With r2SCAN+rVV10, we obtain for CaAg2SiSe4 (space group I222) an avg. Bader vol. (Ag) of 21.5 Å³, an avg. Bader vol. (Ca) of 15.3 Å³, an avg. Bader vol. (Si) of 8.1 Å³ and an avg. Bader vol. (Se) of 31.0 Å³.

Calculations on Sn3Y2Sb (space group #141) with DFT-r2SCAN yield an avg. Bader vol. (Y) of 17.1 Å³, an avg. Bader vol. (Sn) of 31.3 Å³ and an avg. Bader vol. (Sb) of 32.0 Å³.

Calculations on Li2BaSrH6 (space group Fm-3m) with DFT-r2SCAN yield an avg. Bader vol. (Li) of 3.3 Å³, an avg. Bader vol. (Ba) of 24.6 Å³, an avg. Bader vol. (Sr) of 19.1 Å³ and an avg. Bader vol. (H) of 11.5 Å³.

With DFT-r2SCAN, we obtain for LaY3B24 (space group Cmmm) an avg. Bader vol. (La) of 19.2 Å³, an avg. Bader vol. (Y) of 15.2 Å³ and an avg. Bader vol. (B) of 8.8 Å³.

Calculations on Ga3In3AuGe2 (space group #189) with DFT-r2SCAN yield an avg. Bader vol. (Au) of 24.0 Å³, an avg. Bader vol. (In) of 21.8 Å³, an avg. Bader vol. (Ga) of 17.5 Å³ and an avg. Bader vol. (Ge) of 22.6 Å³.

Calculations on Sr4P (space group #221) with r2SCAN+rVV10 yield an avg. Bader vol. (Sr) of 44.3 Å³ and an avg. Bader vol. (P) of 47.7 Å³.

With r2SCAN+U+rVV10, we obtain for Mn5PbBr12 (space group #12) an avg. Bader vol. (Pb) of 23.9 Å³, an avg. Bader vol. (Mn) of 12.4 Å³ and an avg. Bader vol. (Br) of 35.1 Å³.

With DFT-r2SCAN, we obtain for SnS2O8 (space group #14) an avg. Bader vol. (Sn) of 9.6 Å³, an avg. Bader vol. (S) of 3.6 Å³ and an avg. Bader vol. (O) of 15.8 Å³.

With r2SCAN+rVV10, we obtain for LiSrBiCl6 (space group P-31c) an avg. Bader vol. (Li) of 4.1 Å³, an avg. Bader vol. (Sr) of 18.7 Å³, an avg. Bader vol. (Bi) of 20.3 Å³ and an avg. Bader vol. (Cl) of 33.4 Å³.

With DFT-r2SCAN, we obtain for GaCu6Sc12 (space group #204) an avg. Bader vol. (Sc) of 14.6 Å³, an avg. Bader vol. (Cu) of 25.2 Å³ and an avg. Bader vol. (Ga) of 38.7 Å³.

Calculations on RhFe2Li3O6 (space group #12) with r2SCAN+U yield an avg. Bader vol. (Li) of 3.0 Å³, an avg. Bader vol. (Fe) of 7.4 Å³, an avg. Bader vol. (Rh) of 11.6 Å³ and an avg. Bader vol. (O) of 12.4 Å³.

With DFT-r2SCAN, we obtain for ReMo3Nb4 (space group #47) an avg. Bader vol. (Nb) of 14.4 Å³, an avg. Bader vol. (Mo) of 18.0 Å³ and an avg. Bader vol. (Re) of 20.7 Å³.

Calculations on PaBr4 (space group #141) with r2SCAN+rVV10 yield an avg. Bader vol. (Pa) of 20.0 Å³ and an avg. Bader vol. (Br) of 34.0 Å³.

With DFT-r2SCAN, we obtain for AlCo6Si (space group #123) an avg. Bader vol. (Co) of 11.9 Å³, an avg. Bader vol. (Al) of 5.2 Å³ and an avg. Bader vol. (Si) of 11.3 Å³.

Calculations on CaSc2Pd4Ge4 (space group Immm) with DFT-r2SCAN yield an avg. Bader vol. (Ca) of 13.6 Å³, an avg. Bader vol. (Sc) of 11.1 Å³, an avg. Bader vol. (Pd) of 20.0 Å³ and an avg. Bader vol. (Ge) of 19.5 Å³.

Calculations on RhSbF6 (space group Fm-3m) with DFT-r2SCAN yield an avg. Bader vol. (Rh) of 12.5 Å³, an avg. Bader vol. (Sb) of 14.4 Å³ and an avg. Bader vol. (F) of 16.0 Å³.

With r2SCAN+rVV10, we obtain for C26H34O8 (space group #1) an avg. Bader vol. (C) of 7.6 Å³, an avg. Bader vol. (H) of 6.1 Å³ and an avg. Bader vol. (O) of 16.7 Å³.

Calculations on In2AuLa8 (space group #12) with DFT-r2SCAN yield an avg. Bader vol. (La) of 30.5 Å³, an avg. Bader vol. (Au) of 36.5 Å³ and an avg. Bader vol. (In) of 39.7 Å³.

Calculations on Rb3Li2PdF9 (space group P-3m1) with DFT-r2SCAN yield an avg. Bader vol. (Rb) of 23.5 Å³, an avg. Bader vol. (Li) of 3.4 Å³, an avg. Bader vol. (Pd) of 10.2 Å³ and an avg. Bader vol. (F) of 15.3 Å³.

With DFT-r2SCAN, we obtain for PdBaP2 (space group #63) an avg. Bader vol. (Ba) of 24.3 Å³, an avg. Bader vol. (Pd) of 18.3 Å³ and an avg. Bader vol. (P) of 21.2 Å³.

With DFT-r2SCAN, we obtain for ScTiZn2 (space group P4/mmm) an avg. Bader vol. (Sc) of 12.1 Å³, an avg. Bader vol. (Ti) of 12.8 Å³ and an avg. Bader vol. (Zn) of 21.3 Å³.

With DFT-r2SCAN, we obtain for Ba4Sr3Ca (space group C2/m) an avg. Bader vol. (Ba) of 57.0 Å³, an avg. Bader vol. (Sr) of 58.8 Å³ and an avg. Bader vol. (Ca) of 77.9 Å³.

Calculations on 1T''-VTe2 with r2SCAN+rVV10 yield an avg. Bader vol. (V) of 11.5 Å³ and an avg. Bader vol. (Te) of 33.2 Å³.

With DFT-r2SCAN, we obtain for Ti3ZrMgS8 (space group #166) an avg. Bader vol. (Mg) of 5.7 Å³, an avg. Bader vol. (Zr) of 12.3 Å³, an avg. Bader vol. (Ti) of 9.1 Å³ and an avg. Bader vol. (S) of 27.3 Å³.